Calculated properties

Compound & Space group & Functional & Calculated Eg [eV] \\
\hline
AlGaNiCu & P4mm & HSE06 hybrid DFT & 0.00 \\